First-principles data

Within LAK, ScIn3Cr2O12 [Amm2] (remark: doubtful: it includes the strain energy of another functional's geometry) is found to have an E_mix (ref. In2CrO6 and Sc2CrO6, both I-42m) of 7.290 meV per atom.
Within LDA+U, ScInCrO6 [Fmm2] (remark: doubtful: it includes the strain energy of another functional's geometry) is found to have an E_mix (ref. In2CrO6 and Sc2CrO6, both I-42m) of 20.87 meV per atom.